Simulation summary

Compound  Case  Method  Remark  Work function of the unfunctionalized surface [eV]
bare Al(111)  ordered monolayer of the carboxylic acid C11H5F17O2 (R-COOH → RCOO* + ½ H2, R = 1H,1H,2H,2H-perfluorodecyl), 2.42 molecules per nm², 1 per cell  BEEF-vdW on rev-vdW-DF2 geometries  not checked against measurements  4.27
pristine (111) facet of Pt  ordered monolayer of the alcohol C10H5F17O (R-OH → RO* + ½ H2, R = 1H,1H,2H,2H-perfluorodecyl), 2.5 molecules/nm², 1 per cell  optB88-vdW on rev-vdW-DF2 geometries  not checked against measurements; noisy by about 0.05 eV  6.00